Computed values

crystal & space group & system & functional & result & experiment \\
\hline
Cd6Zn4S6Te3Se & P1 & - & Stillinger-Weber (force field) & bulk modulus 66 GPa & - \\
D019 YAl3 & P63/mmc & - & r²SCAN & density of states within about 0.4 eV of the Fermi level 0.298 states/eV per atom & - \\
zinc-blende CdTe & - & - & GGA-PBE & hole mass (harmonic mean over directions) 0.136 m_e; shear modulus (Hill average) 13.33 GPa; Young's modulus (Hill average) 35.53 GPa; elastic constant C11 46.26 GPa; elastic constant C12 29.99 GPa; elastic constant C44 18.56 GPa & hole mass 0.72 m_e, shear modulus 14.2 GPa, Young's modulus 36.5 GPa (polycrystal, 298 K, hot-pressed Irtran), C11 53.3 GPa (cubic, single crystal, 300 K, ultrasonic or resonance frequency), C12 36.8 GPa (298 K), C44 19.9 GPa (cubic, single crystal) \\
InAl$_4$P$_3$As$_2$(1 0 0) slab & Imm2 & 6.0 Å thick layer & DFT-LDA & electron affinity 5.2 eV & - \\
Cu2Al3 & P-3m1 & - & r²SCAN & lattice constant a 4.102 Å; lattice constant c 4.991 Å & a = 4.106, c = 5.094 Å (τ3) \\
alpha-quartz SiO$_2$(0001) slab & - & 5.5 Å thick layer & PBE+D3(BJ) & electron affinity 5.0 eV & SiO2 (amorphous): electron affinity 0.9 eV (300 K, approximate) \\
Y$_2$ScGaN$_4$ & R3m & - & PET-OMAD-S (machine-learned potential) & lowest optical phonon at the zone centre (negative if imaginary) 78.81 cm⁻¹ & - \\
TiGeSb & - & film, in (100) orientation,, ~7 Å thick, outermost Sb replaced by Sn & GGA-PBE & density of states within about 0.2 eV of the Fermi level 0.883 states/eV per atom & - \\
ZrWC$_2$(11$\bar{2}$0) slab & P$\bar{6}$m2 & 9.3 Å thick layer & PET-OMat-S (machine-learned potential) & surface energy 3.0 J/m2 & - \\
ZrOSe(0 0 1) slab & P2$_1$3 & 5.8 Å thick layer & HSE03 & calculated band gap 2.5 eV & - \\
KLaHf$_2$O$_6$ & Fm$\bar{3}$m & - & GGA-PBE & highest zone-centre vibration of the computed cell 852.0 cm⁻¹ & - \\
SnSi$_5$C$_6$ & P3m1 & In substituting for Sn, substituted fraction x = 1/4 & GGA-PBEsol & lattice constant a 3.149 Å; lattice constant c 15.65 Å; mean distance from the doped site to its 4 nearest neighbours 2.125 Å; change in volume per atom -0.192 % & - \\